Computed values

Formula; Space group; Case; Method; Remark; Result
SrPtAs; P63/mmc; (11-20) surface, 10.7 Å film; r2SCAN; -; density of states within about 0.4 eV of the Fermi level 0.556 states/eV per atom
AlTlNi6N2; #123; Zn_Ni center (12-fold site), 8.33% Zn; r2SCAN; -; density of states within about 0.4 eV of the Fermi level 0.452 states/eV per atom
Au2Ni3Fe3; #10; -; LDA; -; "density of states within about 0.4 eV of the Fermi level 0.981 states/eV per atom; spin polarisation near the Fermi level -53.52 %; largest spin moment on one atom 2.640 μB"
ordered ZrScIn0.5Ga0.5; #187; -; PBE; doubtful; density of states within about 0.4 eV of the Fermi level 1.352 states/eV per atom
PtIrSi2; #26; -; vdW-DF-C09; -; density of states within about 0.4 eV of the Fermi level 0.173 states/eV per atom
Cr2CuSe4; #141; Ag_Cu center, 1 in 4; AM05; -; "density of states within about 0.4 eV of the Fermi level 0.362 states/eV per atom; spin polarisation near the Fermi level 66.39 %; net spin moment of the cell 20.52 μB; largest spin moment on one atom 2.816 μB"
TaWTiC3; #107; Nb_Ta center, 1 in 5; TPSS; -; density of states within about 0.4 eV of the Fermi level 0.332 states/eV per atom
HfZr2TiN4; P2/m; -; r2SCAN+rVV10; -; density of states within about 0.4 eV of the Fermi level 0.365 states/eV per atom
MgAuY; #189; -; r2SCAN+rVV10; -; density of states within about 0.4 eV of the Fermi level 0.761 states/eV per atom
Al6Cu; #12; -; PBEsol; -; density of states within about 0.4 eV of the Fermi level 0.396 states/eV per atom
rock salt YP; -; Ba_Y center, 1 in 16; r2SCAN+SOC; -; density of states within about 0.4 eV of the Fermi level 0.139 states/eV per atom
SrCa6Pb; P4/mmm; neutral Ca interstitial, 32-atom cell; PBE; -; density of states within about 0.4 eV of the Fermi level 0.876 states/eV per atom
famatinite-type Cu3AsSe4; -; Mn_Cu center (site 1 of 2), 1 in 12; PBEsol; -; "density of states within about 0.4 eV of the Fermi level 0.415 states/eV per atom; spin polarisation near the Fermi level 4.51 %; net spin moment of the cell 3.269 μB; largest spin moment on one atom 3.426 μB"
TaScB4; #47; -; r2SCAN; -; density of states within about 0.4 eV of the Fermi level 0.106 states/eV per atom
Co3Ir; #187; Co_Ir× center, 36-atom cell; r2SCAN; -; "density of states within about 0.4 eV of the Fermi level 0.855 states/eV per atom; spin polarisation near the Fermi level -46.77 %; net spin moment of the cell 55.01 μB; largest spin moment on one atom 2.007 μB"
Al2Pd; #225; Va_Al× center, 48-atom cell; r2SCAN; -; density of states within about 0.4 eV of the Fermi level 0.348 states/eV per atom